1. cubic silver(I) oxide (space group #224): WC (remark: doubtful: it includes the strain energy of another functional's geometry) formation enthalpy -0.05 eV per atom; vs experimental value: formation enthalpy -31.05 kJ/mol (298.15 K)
2. TeSe5 (space group #5), (100)-oriented surface, 21.0 Å film: PBE0@PBE E_vac − E_VBM 6.06 eV